PBE run on ZrNbCN [Pmm2], 2:2 superlattice finished: theoretical band gap = 0.00 eV
MACE-MPA-0 (machine-learned potential) run on TiPtSi [F-43m] finished: volume = 17.1 Å³/atom